[PET-OMat-S+D3(BJ) (machine-learned potential)] BaCaO2 [Pmma] (remark: doubtful: the cell and its end members may not have kept one structure): formation energy referenced to the P63/mmc phases of BaO and CaO = 187.4 meV/atom
[PBEsol+D3(BJ)] Ba7CaO8 [P-6m2] (remark: doubtful: it includes the strain energy of another functional's geometry): formation energy referenced to the P63/mmc phases of BaO and CaO = 45.91 meV/atom